DFT-r2SCAN predicts that the bound Br–vacancy pair, with the vacancy on the Si site, in Ti₅Si₃ (pentatitanium trisilicide) in P6₃/mcm, no. 193 (Br coordinated by 9 Ti and 2 Si) (remark: not checked against measurements) has a binding energy of interstitial Br to the vacancy (positive if they attract, without zero-point energy) of 2.00 eV and a binding energy of interstitial Br to the vacancy (positive if they attract, with zero-point energy) of 2.01 eV.

DFT-r2SCAN predicts that the bound Br–vacancy pair, with the vacancy on the Co site, in CoAl (cobalt monoaluminide) in Pm-3m, no. 221 (Br coordinated by 8 Al and 6 Co) (remark: not checked against measurements; run without spin, though r2SCAN would give the crystal moments; the small cell strains the interstitial, raising its energy) has a binding energy of interstitial Br to the vacancy (positive if they attract, without zero-point energy) of 5.39 eV and a binding energy of interstitial Br to the vacancy (positive if they attract, with zero-point energy) of 5.41 eV.